Computed values

compound, symmetry, case, method, result
monoclinic ZnHg4CdS6 (010), #8, thickness t = 12.2 Å, PBEsol, ionization potential 5.7 eV
monoclinic PbLi2GeS2Se2, #3, -, PET-OMat-S (machine-learned potential), volume 23 Å³ per atom
tetragonal Ti2Ge, #140, "In(Ge), substituted fraction x = 1/8", PET-OMat-S (machine-learned potential), substitution energy 2.3 eV
monoclinic Zn2AgLiPd2Ba2, #6, -, PET-OMat-S (machine-learned potential), energy of mixing from BaPdAgZn and BaPdLiZn in the R3m structure -1.426 meV/atom
tetragonal TiHfGe, #139, "neutral Ge(Hf), 30-atom supercell", r2SCAN, mean outward shift of the defect site's first shell of neighbours 0.080 Å; largest shift of a host atom 0.108 Å
Sc3NiZn2, P4/mmm, -, PBEsol, density of states within about 0.2 eV of the Fermi level 0.776 states/eV per atom
Mo3W3Si2, R32, -, MS2, formation energy -0.1 eV per atom
orthorhombic CdPb2Te3 (001), #71, thickness t = 19.9 Å, r2SCAN, mean distance to the nearest neighbour 3.082 Å; distance between the film's outermost nuclei 17.66 Å; shortest distance between two atoms 2.883 Å